DFT results

formula & space group & system & theory & remark & result & experiment \\
\hline
Ge2Si5 & Imm2, orthorhombic & neutral Si-on-Ge antisite defect (SiGe) (site 3 of 4), 28-atom simulation cell & GFN1-xTB (tight binding) & - & calculated widest gap near the Fermi level 0.290 eV; calculated gap between filled and empty levels 0.290 eV & - \\
Ge3C & R3m, rhombohedral & - & DFT-PBE & - & density of states within about 0.4 eV of the Fermi level 0.149 states/eV per atom & - \\
InN & F-43m & (110) surface, 5.3 Å film & optB88-vdW & - & electron affinity 4.6 eV & InN (P63mc): electron affinity 5.8 eV (approximate value) \\
GePb2 & I-4m2 & neutral Ge vacancy, 30-atom cell & DFT-PBE & - & mean outward shift of the defect site's first shell of neighbours -0.542 Å; largest shift of a host atom 0.824 Å & - \\
As2Se3 & P2_1/c, monoclinic & freestanding sheet, 1L & PBE+D3 & - & electron affinity 3.6 eV & - \\
HfPtSe3Te & Pm & - & optB88-vdW & - & energy of formation -0.8 eV per atom & - \\
GeSi2N4(010) & P2_1/m, monoclinic & d_slab = 7.5 Å & SevenNet-0 (machine-learned potential) & - & surface energy 2.3 J/m² & - \\
Sr2PtAgAs2 & P-6m2, hexagonal & neutral Pt-on-Ag antisite defect (PtAg), 24-atom supercell, referenced to the pure elements & BLYP & doubtful: it includes the strain energy of another functional's geometry & defect formation energy -1.0 eV & - \\